Computed values

Task: estimate the band alignment (HSE06, as a correction to r2SCAN+rVV10) result for the (100) face of orthorhombic Ge2SiO6 (No. 62) (against: GaAs) (remark: about 0.5 eV less on a face of like energy).
Answer: VBO for holes coming from GaAs (HSE06, most stable face) 4.51 eV

Q: What does band alignment (HSE06, as a correction to r2SCAN+rVV10) give for the (01-12) face of rhombohedral GaF3 (against: GaAs) (remark: about 1.1 eV less on a face of like energy)?
A: The VBO for holes coming from GaAs (HSE06, most stable face) is 8.07 eV.